Simulation summary

compound	space group	system	experiment	method	remark	mean electron effective mass [electron masses]
orthorhombic B1 C5 Cl2 Mn1 O5	Fdd2	-	-	rVV10	-	2.24
alpha-HgS	-	at a pressure of 1 GPa	HgS (sphalerite, F-43m) at ambient pressure: electron mass 0.045 m_e	TPSS	-	0.68
tetragonal ordered Si₀.₅Sn₀.₅	I4̄	(001) biaxial strain, ε = +1.6%	-	GLLB-SC	doubtful	0.28
HfRuCl6	P-31m	-	-	r2SCAN+rVV10	doubtful	1.89